Calculated properties

[r²SCAN] Cs2Cu3HfF12 (R-3m): bulk-to-shear modulus ratio = 2.02, longitudinal sound velocity = 3.71 km s⁻¹, transverse speed of sound = 2.03 km s⁻¹, average speed of sound = 2.26 km s⁻¹, Debye temperature θD = 263 K, minimal lattice thermal conductivity (k_min) = 0.66 W/m·K
[r²SCAN] Ac3 Cl3 O6 U1 (P6₃/m): average QTAIM charge of Ac = 2.32 e, average QTAIM charge of U = 2.91 e, average QTAIM charge of O = -1.26 e, average QTAIM charge of Cl = -0.78 e
[r2SCAN+U shifted to the HSE06 gap] Ba1 Co1 O6 Se2 (Pnma): long-wavelength index of refraction = 1.88, clamped-ion dielectric permittivity ε(∞) = 3.55, RI at 589 nm = 1.92, Δn(λ → ∞) = 0.080, birefringence value (Δn) at λ = 589 nm = 0.086, Abbe no. = 35
[r²SCAN] As4 Hf2 Sc1 Zr1 (P2/m): reflectivity (450 nm) = 38 %, reflectivity (550 nm) = 36 %, reflectivity (633 nm) = 35 %, reflectivity (650 nm) = 35 %
[r²SCAN] Ag1 Au1 Ba6 Pt1 (P3̄1c): ωp = 2.00 eV, rms Fermi velocity ⟨v_F²⟩^(1/2) = 3.91 ×10⁵ m/s, resistivity–mean free path product (ρλ) = 49.8 ×10⁻¹⁶ Ω m², lowest free-carrier plasma energy = 1.68 eV, largest principal plasma frequency = 2.52 eV, ρλ product along the best axis = 32.2 ×10⁻¹⁶ Ω m²
[r2SCAN+U] La1 Mn1 O6 Ru1 Sr1 (Pc): mean atomic volume = 12.6 A^3/atom
[r2SCAN+rVV10 shifted to the HSE06 gap] Ga2 Se1 Te3 Zn1 (P1): theoretical absorption onset relative to the band gap = 0.28 eV, optical absorption edge at 10 μm⁻¹ (direct transitions only) = 2.68 eV, direct-transition absorption coefficient α(589 nm) = 1.0 per μm, ideal solar cell efficiency η (thickness L = 0.5 μm, direct absorption) = 17.4 %
[r²SCAN] langasite-type La₃Zn₃SbSi₂O₁₄: elastic stiffness C11 = 159 GPa, elastic stiffness C12 = 88.1 GPa, elastic stiffness C13 = 94.3 GPa, elastic stiffness C33 = 229 GPa, elastic stiffness C44 = 42.4 GPa, elastic stiffness C14 = 3.6 GPa
[r2SCAN+U] Ga2 Mo1 O6 Sc1 (C2/c): Curie-Weiss temperature θCW = -18 K
[HSE06] I6 Pu1 Rb1 (C2/m): theoretical minimum direct energy gap = 0.26 eV
[r²SCAN] Ba1 Ca1 Pd1 Si3 (Fmmm): incompressibility = 68 GPa
[r²SCAN] TiMoSn4 (I4/mcm) (remark: metallic, and in good metals electrons carry most of the heat): bulk-to-shear modulus ratio = 1.64, longitudinal sound velocity = 4.92 km s⁻¹, transverse speed of sound = 2.85 km s⁻¹, average speed of sound = 3.17 km s⁻¹, Debye temperature θD = 338 K, minimal lattice thermal conductivity (k_min) = 0.76 W/m·K
[r2SCAN+U] Ra3MnTa2O9 (P-3m1): number of 3d electrons per manganese atom in filled states = 5.2, normalized first moment of the occupied Mn 3d projected density of states about the VBM = -2.17 eV, number of 5d electrons per tantalum atom in filled states = 2.4, normalized first moment of the occupied Ta 5d projected density of states about the VBM = -4.05 eV, number of 2p electrons per oxygen atom in filled states = 5.1, normalized first moment of the occupied O 2p projected density of states about the VBM = -2.71 eV
[r²SCAN] ordered V₃Ge₀.₅Si₀.₅ (Pm3̄): mean Bader atomic volume of vanadium = 11.4 Å³, mean Bader atomic volume of germanium = 18.2 Å³, mean Bader atomic volume of silicon = 17.5 Å³
[r²SCAN] Mg1 Mo2 Rh3 (P4/mmm): modulus of rigidity = 111 GPa, modulus of elasticity in tension = 282 GPa, lateral contraction ratio ν = 0.27, ρ_calc = 9.94 g/cm^3, bulk modulus under hydrostatic loading = 204 GPa, AU = 0.64
[r²SCAN] CrNi9Si2 (P4/mmm): Fermi-level DOS projected onto Cr 3d orbitals (per eV per Cr atom) = 0.94, Fermi-level DOS projected onto Ni 3d orbitals (per eV per Ni atom) = 0.66, Fermi-level DOS projected onto Si 3p orbitals (per eV per Si atom) = 0.14
[r²SCAN] LaMg2GaSi (I4mm): number of 4p electrons per gallium atom in filled states = 2.9, Ga 4p-band center vs. EF (occupied states) = -2.27 eV, number of 3p electrons per silicon atom in filled states = 3.5, Si 3p-band center vs. EF (occupied states) = -2.66 eV
[r2SCAN+rVV10 shifted to the HSE06 gap] ordered WSe₀.₅S₁.₅ (P6̄m2): RI at 589 nm (polarization ⊥ c) = 4.66, real part of the refractive index for E ∥ c at 589 nm = 3.09
[r²SCAN] Cd1 N2 Se2 Th2 (P4₂/nmc): first-neighbor distance r(Th–N) = 2.33 angstrom, first-neighbor distance r(Cd–Se) = 2.68 angstrom
[r²SCAN] graţianite (Bi₂MnS₄): E_form = -0.62 eV per atom
[r²SCAN] Ca5Ga2Sb (I4/mcm) (remark: metallic, and in good metals electrons carry most of the heat): bulk-to-shear modulus ratio = 1.45, longitudinal sound velocity = 4.55 km s⁻¹, transverse speed of sound = 2.72 km s⁻¹, average speed of sound = 3.01 km s⁻¹, Debye temperature θD = 291 K, minimal lattice thermal conductivity (k_min) = 0.59 W/m·K
[r²SCAN] Al2 Au2 Mg1 Sr1 (P3̄m1): imaginary part of the dielectric constant due to interband transitions at 0.5 eV = 10, imaginary part of the dielectric constant due to interband transitions at 0.75 eV = 27, imaginary part of the dielectric constant due to interband transitions at 1 eV = 30, imaginary part of the dielectric constant due to interband transitions at 1.25 eV = 13, imaginary part of the dielectric constant due to interband transitions at 1.5 eV = 14, imaginary part of the dielectric constant due to interband transitions at 2 eV = 20
[r²SCAN] Bi2WO6 (C2/m): hydrostatic pressure coefficient of the energy gap = -23.8 meV/GPa, theoretical volume deformation potential of the band gap aV = 2.59 eV, theoretical dE_g^dir/d ln V = 3.10 eV, bulk modulus under hydrostatic loading = 109 GPa
[r2SCAN+U] Ce1 F6 Rb3 (P2₁/c): E_VBM − E_VBM(opposite spin) = 4.68 eV, energy of the other spin channel's band edge above the conduction band minimum = 0.02 eV